[r2SCAN+rVV10] cobalt platinum nickel silicide CoPt3Ni4Si8 in Cm, No. 8, uniaxial strain ∥ [001]: -1.5%: DOS near E_F (about ±0.4 eV) = 0.260 states/eV per atom, strain energy E_s = 1.893 meV atom⁻¹, tension-positive uniaxial stress = -3.041 GPa